Computed values

formula  symmetry  functional  volume [Å³ per atom]
Zr2Ir  I4/mcm  r2SCAN  20.4
Mn2GaSi  P4/mmm  optPBE-vdW  12.6
TaInSeCl4  No. 5  PBEsol  27.1
Hf3PbC  No. 63  HSE06  18.8